Computed values

bare monoclinic ZrO2(-111), ordered monolayer of the sulfonic acid C18H38O3S (R-SO3H → RSO3* + H*, R = octadecyl, H* on a surface anion), 2.25 molecules per nm², 1 per cell; r²SCAN+rVV10 on rev-vdW-DF2 geometries (remark: this kind of calculation missed its lab check; such changes were mostly too negative); ΔΦ (vacuum level shift, no band bending) -1.03 eV